DFT-HSE06 gives cubic Sc<sub>2</sub>Ti<sub>2</sub>O<sub>7</sub> (space group Fd-3m, No. 227) a computed minimum direct band gap of 4.00 eV. DFT-PBEsol gives monoclinic Nb<sub>31</sub>CrGe<sub>15</sub>B (space group Cm, No. 8) a cell volume per atom of 16 Å3/atom. DFT-r2SCAN predicts that Ti4MoSe4 (space group I4/m) has a net spin moment of 0.0 Bohr magnetons per atom. DFT-r2SCAN gives a neutral O vacancy in Ba3(AsO4)2 (space group R-3m) (O-rich) a formation enthalpy of 3.0 eV. DFT-PBEsol gives tetragonal Cs<sub>5</sub>Nb<sub>14</sub>O<sub>20</sub> (space group I4/mmm, No. 139) a bulk modulus of 90 GPa. DFT-r2SCAN gives orthorhombic Zr<sub>3</sub>SnO<sub>7</sub> (space group Pmmn, No. 59) a net spin moment of 0.0 Bohr magnetons per atom. DFT-HSE06 predicts that AcBiAl2O6 (space group Pmc21) has a cell volume per atom of 11 Å3/atom. DFT-r2SCAN predicts that the (100) surface of Rh3In5GaTe (space group Fmm2) has a workfunction of 4.2 eV. DFT-r2SCAN predicts that tetragonal LaCoGa (space group P4/nmm, No. 129) has a net spin moment of 0.0 Bohr magnetons per atom. the RPA on parting layers (on PBEsol's orbitals, with r²SCAN+rVV10's spacing and relaxation) gives rhombohedral MoN<sub>2</sub>H<sub>2</sub> (space group R3m, No. 160) a RPA exfoliation energy of 27.5 meV/Å^2. DFT-r2SCAN predicts that tetragonal ErSnTe (space group P4/nmm, No. 129) has a mass per unit volume of 8.30 g/cc, a formation energy with respect to competing phases of 58 meV/atom and a total density of states (TDOS) at E<sub>F</sub> of 0.44 per eV per atom. DFT-r2SCAN predicts that monoclinic Zr<sub>2</sub>SnO<sub>5</sub> (space group P2<sub>1</sub>, No. 4) has a cell volume per atom of 13 Å3/atom. DFT-r2SCAN gives MnPtSb (space group F-43m) a computed E<sub>g</sub> of 0.0 eV. DFT-r2SCAN predicts that Sb2Si2O7 (space group P-1) has a mass per unit volume of 4.38 g/cc, a formation energy with respect to competing phases of 29 meV/atom and an energy of cohesion of 5.38 eV atom⁻¹. r²SCAN+rVV10 predicts that orthorhombic AgMgSeI (space group Pca2<sub>1</sub>, No. 29) has a formation enthalpy of -0.8 eV atom⁻¹. DFT-r2SCAN predicts that Ti2Ge (space group Pnma) has a shear modulus of elasticity of 73 GPa and a Young modulus of 184 GPa.